Simulation summary

With DFT (r2SCAN), we obtain for TmMnO3 (P63cm) an E_f of -3.11 eV per atom.
Calculations on calcite-type aluminum orthoborate (R-3c) with r2SCAN+rVV10 yield an E_f of -3.01 eV per atom.
With DFT (r2SCAN), we obtain for NiPdGe (Pnma) an E_f of -0.41 eV per atom.
With r2SCAN+rVV10, we obtain for Y6Al3O (Cmc2_1) an E_f of -0.87 eV per atom.
Calculations on Ag2In2TeS3 (C2) with r2SCAN+rVV10 yield an E_f of -0.48 eV per atom.
Calculations on Fe2HfAl (Fm-3m) with DFT (r2SCAN) yield an E_f of -0.17 eV per atom.
Calculations on SrCa2Pt (Cmcm) with r2SCAN+rVV10 yield an E_f of -0.57 eV per atom.
Calculations on perovskite PrVO3 with r2SCAN+rVV10 yield an E_f of -3.28 eV per atom.
Calculations on ZrNb2Te6 (C2/m) with r2SCAN+D4 yield an E_f of -0.66 eV per atom.
Calculations on LuCuAl (Imma) with DFT (r2SCAN) yield an E_f of -0.42 eV per atom.
With HSEsol, we obtain for BeZnSn2As4 (I-4) an E_f of -0.25 eV per atom.
Calculations on Mg6Ir (Cmcm) with DFT (PBEsol) yield an E_f of -0.16 eV per atom.